First-principles data

gaseous AsH2(OSiMe3), name: (trimethylsiloxy)arsine by ωB97M-V//ωB97X-D3(BJ) => ΔE for cation relaxation from the neutral equilibrium structure -0.96 eV
first intermediate in the aqueous cleavage of the Si-O bond of Si(OSiH3)2F-OSiH3 (a cluster model of SiO2) by water (helped by ethylenediamine), 3 further explicit waters, etchant at 1 mol/L, associative path; at this point: adduct by ωB97M-V/SMD//B3LYP-D4 => WBI(Si–O_leaving) 0.51, central Si atomic charge (IAO) 1.88 e, IAO-derived partial atomic charge on the O being displaced -1.01 e